According to r²SCAN, SnGePb$_3$ (Cm) has an energy of formation of 0.19 eV/atom. According to LDA, Ti$_3$Nb$_2$N$_5$ (I4/mmm) (+3% uniaxial strain along [100]) has a calculated band gap of 0.00 eV. At the HSE06@PBE level, GeSnO$_4$ (P-3m1) (at 2 GPa) shows a calculated smallest direct gap of 3.346 eV. According to PBE, bcc Na (at 2 GPa) has a density of 1.227 g/cm³, a mean distance to the nearest neighbour of 3.431 Å, a shortest distance from Na to its first shell of neighbours of 3.431 Å, a longest distance from Na to its first shell of neighbours of 3.431 Å and a change in volume of -16.73 %. Experimentally, Na (bcc, Im-3m) at ambient pressure has a density of 0.972 g/cm³ (273 K, given as specific gravity).